Simulation summary

At the HSE level, an interstitial P atom (Pᵢ) in ordered ZnSe₀.₂₅S₀.₇₅ (P4̄3m, cubic) (alloy with ordered site occupancies) shows a closest phosphorus–sulfur distance, charge state +3 of 2.11 Å, a closest phosphorus–sulfur distance, charge state +1 of 2.14 Å, a closest phosphorus–sulfur distance, charge state 0 of 2.03 Å and a closest phosphorus–sulfur distance, charge state -1 of 2.10 Å.